Calculated properties

amorphous SiO2 with 4.1 OH per nm², reaction O-SiMe2Cl* + H2O → O-SiMe2(OH)* + HCl (co-reactant's ligand exchange; following O-H* + SiMe2Cl2 → O-SiMe2Cl* + HCl; the grafted Si is bonded to one O of the surface), 1.45 nm² cell by r²SCAN+rVV10 (remark: not checked against measurements; one patch of a glass that a learned potential made) => reactant E_ad (negative for exothermic adsorption) -0.52 eV, reaction energy from separated reactants to separated products -0.13 eV, ΔE from infinitely separated reactants to infinitely separated products for the best of the sites tested -0.19 eV, reaction energy ΔE from non-interacting reactants to adsorbed products, desorption not included -0.48 eV, E_des of the gas-phase product 0.35 eV
AlSb (F-43m) with Cd on 1.56% of the Al sites (2.7×10²⁰ cm⁻³), periodic array of neutral dopants, at the undoped r2SCAN+rVV10 lattice by r2SCAN meta-GGA (remark: the same calculation in HSE06 missed its lab check) => spin-orbit correction to the optical mass of the rigid-band host at equal hole concentration 19 %
hydroxylated monoclinic HfO2 (-111) with terminal and bridging OH densities of 2.3 and 2.3 nm⁻² respectively, reaction O-H* + SnCl4 → O-SnCl3* + HCl (first ligand exchange), 1.31 nm² cell by r²SCAN+rVV10 => Δμ_z per cell (z outward, surface after the step minus surface before, any gaseous product removed) -0.44 e Å
HF2⁻-induced rupture of the Si–C bond of SiF3-CH2Si(OH)3 (a molecular model of SiC or SiCO) in aqueous media, 3 further explicit waters, etchant at 1 mol/L, associative path by B3LYP-D4/C-PCM (remark: this method missed its lab check) => rise in G at 25 °C evaluated between the same two points as the ωB97M-V barrier 122.4 kJ mol⁻¹
a-GaZnO (Ga:Zn = 1:1), O atom (bonded to 1 Ga and 2 Zn; 1.47 Å from the defect) at interstitial H (charge -1; as a hydroxyl; nearest metals Ga at 2.3 Å, Zn at 2.4 Å, Zn at 2.6 Å, Zn at 2.7 Å and Zn at 2.9 Å) by LAK on r²SCAN geometries (remark: such values missed their lab check; a learned potential made the glass; metals trap two of the electrons) => ¹⁷O quadrupole coupling constant (C_Q) -4.20 MHz
ZnS [No. 216], Cl_S substitutional defect at a 30° Shockley partial with Zn core, Burgers vector 1/6⟨112⟩, line along ⟨110⟩, glide plane (111), core structure: glide set, unreconstructed, one defect per 15.2 Å of line by r2SCAN meta-GGA (remark: this method missed its lab check in Si; includes the potential of a charged line, which depends on the cell) => binding energy to the dislocation (positive = attractive) at a Fermi level 0.99 eV above the VBM -0.27 eV, binding energy to the dislocation (positive = attractive) at a Fermi level 1.88 eV above the VBM 0.57 eV
a-GaZnO (Ga:Zn = 2:1), O atom (bonded to 2 Ga and 1 Zn; 3.45 Å from the defect) at an O vacancy (charge 0; the missing O was bonded to 2 Ga and 1 Zn; nearest metals Ga at 1.4 Å, Zn at 1.7 Å, Ga at 1.8 Å, Zn at 3.3 Å and Ga at 3.5 Å) by LAK on r²SCAN geometries (remark: such values missed their lab check; a learned potential made the glass) => ¹⁷O quadrupole coupling constant (C_Q) 5.06 MHz
cleavage of the Ti–O bond by aqueous OH⁻ in the Ti(OH)3-OTi(OH)3 cluster model of TiO2, 6 further explicit waters, etchant at 1 mol/L, hydrolysis by PBE0-D3(BJ)/SMD//B3LYP-D4 (remark: this method missed its lab check; the change with temperature is unreliable; the metal has fewer neighbors than in many solids, so may react far more easily than its film; the metal may hold too few waters; ωB97M-V's barriers on metals are below measured ones; forms with a further bridge, which can be much lower, were left out) => log10 of the Eyring rate constant per bond (s⁻¹) at 80 °C and 1 M etchant 6.2
4H-SiC [No. 186], fluorine-boron pair (FC–BSi), 4H polytype, charge +1, spin 1/2, on the hexagonal site of Si and the quasi-cubic site of C, about C1 symmetry, nucleus: B with 3 C at 1.63 to 1.64 Å, part of the defect, 3.68 Å from the atom with the most spin by r²SCAN on HSE06 geometries (remark: this charge is never the stable one; in a test radical the isotropic part was over 25% off the all-electron value) => isotropic component of the boron-11 hyperfine interaction 9.91 MHz, b(¹¹B) (A∥ = a + 2b) 3.23 MHz
bare InP(110) surface, reaction N (adatom) + P (top layer) → N (top layer) + P (adatom) (incorporation of an adatom), 1.47 nm² cell by RPBE//r²SCAN+rVV10 (remark: not checked against measurements; includes a rearrangement of the surface) => energy of incorporation, negative when favorable 0.34 eV
silicon at the Σ19 (331)[1-10] symmetric tilt grain boundary in fcc aluminum, substituting for Al, 1.15 solute atoms per nm² by LAK + Landauer transport (remark: the same calculation in r2SCAN missed its lab check on pure metals' clean boundaries; may not be converged) => solute contribution to the specific grain boundary resistance 0.002 fΩ m², areal resistance 0.384 fΩ m², mean electron reflection probability 34.0 %, Landauer conductance per unit cross-sectional area 0.8864 ×10¹⁵ S/m²
gaseous Fe(acac)3, name: tris(acetylacetonato)iron by binary-encounter-Bethe (BEB) theory on G0W0 levels//ωB97X-D3(BJ) (remark: not checked against measurements) => Maxwellian EII rate coefficient at kT_e = 2 eV 1.6e-15 m³/s, Maxwellian EII rate coefficient at kT_e = 3 eV 1.1e-14 m³/s, Maxwellian EII rate coefficient at kT_e = 5 eV 6.7e-14 m³/s, Maxwellian EII rate coefficient at kT_e = 10 eV 3.5e-13 m³/s
amorphous mixed oxide of indium, gallium and zinc in the atomic proportions 2:3:1, O atom (neighbours Ga at 1.83 Å (which has 4 O), Ga at 1.84 Å (4 O), Zn at 2.35 Å (5 O), In at 2.37 Å (6 O)), defect-free, quenched sample 1, 1 eV broadening, energy scale calibrated to ZnO's measured peak by r²SCAN with half a core hole (remark: such values missed their lab check; a learned potential made the glass) => O K-edge absorption onset at a cross section of 0.25 Mb 532.81 eV, center of gravity of the O K-edge absorption from 528 to 548 eV 538.99 eV, 1st peak energy in O K-XANES (of 4 peaks) 535.0 eV, O K-edge NEXAFS peak energy (2nd peak out of 4) 538.1 eV, O K-edge XANES peak position (peak 3 of 4) 540.1 eV, O K-edge NEXAFS peak position (4th of 4) 547.4 eV
a-GaZnO (Ga:Zn = 1:5), Zn atom (bonded to 5 O; to 4 O without the defect; 3.56 Å from the defect) at interstitial H (charge -1; as H on metal; nearest metals Zn at 1.6 Å, Zn at 1.7 Å, Ga at 3.3 Å, Zn at 3.4 Å and Zn at 3.5 Å) by r2SCAN meta-GGA (remark: such values missed their lab check; a learned potential made the glass; usually not the lowest form at this charge; includes a lasting rearrangement of the glass) => ⁶⁷Zn NQCC (C_Q) 15.6 MHz, EFG tensor asymmetry 0.82
Al3Nb [No. 139], vacancy-oxygen pair (V_Al–O_i), vacancy on the 4d Al site, D022 structure by r2SCAN meta-GGA => relaxation volume in a 256-site supercell 3.6 Å^3, d_min(defect–Al) 1.88 Å, d(O–vac) 2.05 Å, Q_Bader(O), defect atom -1.87 e
gas-phase ion-pair formation e⁻ + SeCl(OSiMe3) → SeCl⁻ + OSiMe3⁺ (rearranged) + e⁻ by B2GP-PLYP-D3(BJ)//ωB97X-D3(BJ) (remark: not checked against measurements) => thermodynamic energy threshold E_thr at 0 K 6.43 eV
NiSi [No. 62], nickel self-interstitial (Ni_i) by RPBE (remark: the same calculation in r2SCAN missed its lab check on diffusion in compounds; the path runs obliquely to this direction) => migration barrier along the a axis 1.87 eV, E_a for diffusion ∥ a, including the formation energy, stoichiometric material at 300 °C 3.09 eV
diamond-cubic Ge [No. 227], phosphorus-bismuth pair (PGe–BiGe), net spin 1 μB at charge +1 and 0 μB at charge 0 by r2SCAN meta-GGA (remark: one charge is never the lowest (negative U); it has rearranged away from the named sites; one vibration describes it poorly; from an extrapolated curve; such barriers missed their lab check, and real ones can be far lower) => classical electron capture barrier at charge +1 from the configuration coordinate diagram 0.01 eV, electron capture barrier from Marcus theory (initial charge state +1) 0.00 eV, activation barrier for capture of a hole at charge 0, Marcus model 0.08 eV
reaction NiCp(NO)* + H* → Ni(NO)* + CpH* on Al-terminated NiAl(100) by harmonic transition-state theory on optB88-vdW//rev-vdW-DF2 (remark: the same calculation in rev-vdW-DF2 missed its lab check on barriers; only an estimate, as no saddle converged) => base-10 logarithm of the per-site reverse rate constant in s⁻¹ at 300 °C and unit coverages -5.4
S adatom on Cu(110) by RPBE (remark: the same calculation in r2SCAN+rVV10 missed its lab check on barriers) => E_d (hopping, easiest direction) 0.336 eV, E_a for hopping along the second-fastest diffusion direction 0.754 eV
bixbyite-structured In2O3 (111) surface without adsorbates, etch step ClF3(g) → ClF2 (on 1 In and 1 O) + F (on 2 In) (ClF3 breaking its Cl-F bond), 1.78 nm² cell by r²SCAN+rVV10 => scissile F–Cl bond length in the transition structure 1.93 Å
the reaction NH3* → NH2* + H* on Ir(211) precovered with 1.6 (EtCp) per nm², 1.82 nm² cell by r²SCAN+rVV10//rev-vdW-DF2 (remark: the same calculation in rev-vdW-DF2 missed its lab check on clean surfaces' barriers) => energy barrier for the surface reaction from the adsorbed initial state 0.95 eV, E_TS − E(separately adsorbed products) 1.81 eV
bare RuAl(110), O atom (bonded to C; O-C 1.18 Å; one of 2 alike) of intact adsorbed dicobalt hexacarbonyl tert-butylacetylene, coverage 1.00 per nm² by PBEsol ΔSCF on r²SCAN+rVV10 geometries (remark: not checked against measurements; partly dissociated, with a bond stretched by over 18%; at best metastable, as a reacted form is lower) => ΔE_B(O 1s) + Φ(adsorbate-free surface), relative to gaseous Co2(CO)6(HC≡CtBu), O bonded to C -3.84 eV
amorphous In-Ga-Zn oxide (In:Ga:Zn = 1:4:1), O atom (neighbours Ga at 1.93 Å (which has 4 O), Zn at 1.97 Å (4 O), In at 2.24 Å (5 O), In at 2.25 Å (4 O); 2.79 Å from the defect) at an O vacancy (charge 0; the missing O was bonded to 1 In and 2 Ga; nearest metals In at 1.1 Å, Ga at 1.5 Å, Ga at 3.2 Å, Ga at 3.3 Å and Ga at 3.4 Å), 1 eV broadening, energy scale calibrated to ZnO's measured peak by r²SCAN with half a core hole (remark: such values missed their lab check; a learned potential made the glass; includes a lasting rearrangement of the glass) => O K-edge absorption onset at a cross section of 0.25 Mb 531.84 eV, center of gravity of the O K-edge absorption from 528 to 548 eV 538.80 eV, 1st peak energy in O K-XANES (of 3 peaks) 533.2 eV, O K-edge NEXAFS peak energy (2nd peak out of 3) 538.4 eV, O K-edge XANES peak position (peak 3 of 3) 541.4 eV